First-principles data

In experiments on SiC (alpha, P63mc), the shear modulus is 192 GPa (293 K). In experiments on SiC (α (6H), P63mc), the Young's modulus is 450 GPa. With GGA-PBE, we obtain for SiC (space group P3m1) a G_H of 184.1 GPa, a modulus of elasticity (Hill average) of 429.2 GPa and an energy difference ΔE with respect to the P63mc phase of 0.99 meV per atom.
With rigid-ion Morse (force field), we obtain for ordered BaZr0.5Ti0.5O3 (space group Fm-3m) (at 5 GPa) a cell volume per atom of 13.3 Å^3/atom.
Calculations on Hf3Ti4N7 (space group Immm) (+2.4% shear strain between [100] and [010]) with GGA-PBE yield a mean nearest-neighbour distance of 2.159 Å, a minimum first-shell distance around N of 2.127 Å and a distance from nitrogen to the furthest atom in its first coordination sphere of 2.265 Å.
Calculations on InBSb2 (space group P3m1) (-1.6% biaxial strain in the (11-20) plane) with MACE-MPA-0 (machine-learned potential) yield an E_strained − E_unstrained of 3.851 meV per atom and a mean biaxial stress (tension positive) of -1.491 GPa.